Q: What does GW (G₀W₀@r2SCAN) give for monoclinic ordered PbS₀.₇₅Te₀.₂₅ [#12]?
A: The calculated VBM–CBM gap is 0.97 eV.

Q: What does r2SCAN+D3(BJ)-ATM give for rhombohedral Na₃WO₃F₃ [#146] (+2.4% [0001] uniaxial strain)?
A: The calculated VBM–CBM gap is 5.05 eV.

Q: What does HSEsol give for trigonal Co₃PtNi₂ [#156]?
A: The calculated VBM–CBM gap is 0.00 eV.

Q: What does r2SCAN+SOC give for orthorhombic TaTiSi₂ [#38] (using the ZrTiSi₂ cell parameters)?
A: The calculated VBM–CBM gap is 0.00 eV.

Q: What does HISS give for monoclinic Zr₂CoSi₂ [#12] (-0.8% [010] uniaxial strain)?
A: The calculated VBM–CBM gap is 0.00 eV.

Q: What does DFT (LDA) give for CsRbTe2 [Pmc21] (-1% biaxial strain in the (001) plane)?
A: The calculated VBM–CBM gap is 0.87 eV.

Q: What does DFT-HSE06 give for tetragonal BaMgAl [#139]?
A: The calculated VBM–CBM gap is 0.00 eV.

Task: estimate the LC-ωPBE result for tetragonal ordered Ge₀.₂₅Si₀.₇₅ [#122] (-3% [100] uniaxial strain).
Answer: calculated VBM–CBM gap 4.71 eV

Task: estimate the optB88-vdW result for trigonal Rh₃MgIn₂ [#164].
Answer: calculated VBM–CBM gap 0.00 eV

Task: estimate the DSH result for monoclinic ordered ZnS₀.₆Te₀.₄ [#5] (+3% [010] uniaxial strain).
Answer: calculated VBM–CBM gap 2.79 eV

Q: What does rVV10 give for Ge3In2S6 [R3m]?
A: The calculated VBM–CBM gap is 0.00 eV.

Task: estimate the PBEsol+U result for monoclinic ZnN₂ [#12].
Answer: calculated VBM–CBM gap 0.00 eV